{"compound": "CsCeP₂S₆", "space_group": "P2₁/c", "method": "r2SCAN+rVV10", "shear elastic modulus [GPa]": 11.5, "Young's modulus E [GPa]": 30.0, "negative ratio of transverse to axial strain": 0.31, "volumetric mass density [g/cm^3]": 3.38, "hydrostatic bulk modulus [GPa]": 25.5, "universal anisotropy index (5G_V/GR + KV/KR − 6)": 1.1}